{"formula": "ferroelectric orthorhombic hafnium dioxide", "case": "La atom occupying a Hf lattice site (La_{Hf})", "xc": "HSE06", "remark": "the host may rearrange around La_Hf(+1)", "total magnetic moment in charge state +1 [μB]": 2}